ScAuOSe (P21, No. 4), Cd(Au) (6-fold site), 1 in 8; GGA-PBEsol (remark: doubtful: a label or description may not fit the structure that was computed); average nearest-neighbor distance at the 2-coordinate dopant site: 2.752 angstrom
Zr2VAuN (P4/mmm), Cr substituting for V, 25% Cr; r²SCAN (remark: doubtful: the cells may be in different spin or electronic states, so their differences needn't come from the stated change); average nearest-neighbor distance at the 2-coordinate dopant site: 1.975 angstrom
delafossite silver indium oxide, Y(Ag), 1 in 16; r²SCAN; average nearest-neighbor distance at the 2-coordinate dopant site: 2.202 angstrom; ΔV_atom/V_atom: 0.187 %